Computed values

Ag2CdSiTe2Se2 (C2), interstitial H by HSE06 => (-/+) transition level above the valence band 0.77 eV, (-/+) transition level below the conduction band 0.56 eV
kappa-Al<sub>2</sub>O<sub>3</sub>, vacancy on the O sublattice, Wyckoff position 4a (0.02, 0.17, 0.14) by HSE06 => (+/2+) double donor level above the valence band 3.08 eV, (+/2+) double donor level below the conduction band 3.92 eV, (0/+) donor level above the valence band 3.27 eV, (0/+) donor level below the conduction band 3.73 eV, (-/0) acceptor level above the valence band 6.55 eV, (-/0) acceptor level below the conduction band 0.45 eV
Ba3AlF9 (Pnma), interstitial H by HSE06 => (-/+) transition level above the valence band 5.95 eV, (-/+) transition level below the conduction band 3.00 eV
CaAg2O4 (I41/a), Li on Ca's site, in equilibrium with the phases into which the crystal would decompose by r2SCAN with HSE06 band edges (remark: further charges may be stable) => formation energy in the 0 charge state with the Fermi level at the valence band maximum 3.44 eV, formation energy in the -1 charge state with the Fermi level at the valence band maximum 3.99 eV
tetragonal Gd<sub>2</sub>Au<sub>5</sub>Al<sub>10</sub>Si<sub>2</sub>(1 0 1) surface (I4/mmm), Al termination above Au and Si by r2SCAN => work function 4.38 eV
monoclinic CrRh<sub>2</sub>Te<sub>4</sub>(0 0 1) surface (C2/m), Rh termination above Te and, on the other side, Te termination above Cr by r2SCAN => mean surface excess energy per unit area 0.77 J/m^2, azimuthally averaged mean surface stress (tensile > 0) 0.9 N/m
zinc blende GaP (F-43m), Mg replacing Ga paired with O replacing P by HSE06 => association energy for Mg<sub>Ga</sub><sup>-</sup> + O<sub>P</sub><sup>+</sup> → (Mg<sub>Ga</sub>-O<sub>P</sub>)<sup>0</sup> (isolated defects minus complex) 1.39 eV, association energy for Mg<sub>Ga</sub><sup>-</sup> + O<sub>P</sub><sup>0</sup> → (Mg<sub>Ga</sub>-O<sub>P</sub>)<sup>-</sup> (isolated defects minus complex) 1.10 eV, association energy for Mg<sub>Ga</sub><sup>-</sup> + O<sub>P</sub><sup>-</sup> → (Mg<sub>Ga</sub>-O<sub>P</sub>)<sup>2-</sup> (isolated defects minus complex) 0.73 eV
orthorhombic HfS<sub>3</sub> (Cmcm), H interstitial by r2SCAN+rVV10 with HSE06 band edges (remark: further charges may be stable) => (-/+) transition level above the valence band 0.89 eV, (-/+) transition level below the conduction band 0.90 eV
Ho2Zn17 (R-3m), (01-12) surface, ending in 3 Zn over 3 Zn and Ho by r2SCAN => work function 4.20 eV
BaYCuTe3 (Cmcm), Y on Cu's site, in the growth that favours it most by r2SCAN+rVV10 with HSE06 band edges (remark: further charges may be stable) => defect formation energy E^f for a mid-gap Fermi level 2.37 eV
ZnBe3Se4 (P-43m), (100) surface, ending in half a plane of Be over 2 Se, from the bulk band edges by HSE06 => electron affinity (EA) 2.55 eV
K2AgF4 (P21/c), (11-1) surface, ending in KF over F, F, KF and 2 Ag by r2SCAN => magnetic moment within the atomic spheres of the uppermost Ag atoms 0.55 μB
monoclinic Ba<sub>2</sub>LaBiO<sub>6</sub> (C2/m), K replacing Ba by DD-RSH-CAM => (+/2+) double donor level above the valence band 1.41 eV, (+/2+) double donor level below the conduction band 3.22 eV, (-/+) transition level above the valence band 1.61 eV, (-/+) transition level below the conduction band 3.02 eV
monoclinic HfSe<sub>3</sub> (P2<sub>1</sub>/m), As replacing Se, Wyckoff 2e, x = 0.61, y = 0.25, z = 0.83 by HSE06 => (0/+) donor level above the valence band 0.14 eV, (0/+) donor level below the conduction band 0.80 eV, (-/0) acceptor level above the valence band 0.57 eV, (-/0) acceptor level below the conduction band 0.37 eV
tetragonal Ta<sub>4</sub>Fe<sub>4</sub>Si<sub>7</sub>(1 1 0) surface (I4/mmm), Si (out of 3 Si) termination above 4 Fe by r2SCAN => work function 4.70 eV
RbSb2 (C2/m), N on Sb's site, site 4i at 0.1 0 0.61, in the growth that favours it most by r2SCAN+rVV10 with HSE06 band edges (remark: further charges may be stable) => defect formation energy E^f for a mid-gap Fermi level 2.97 eV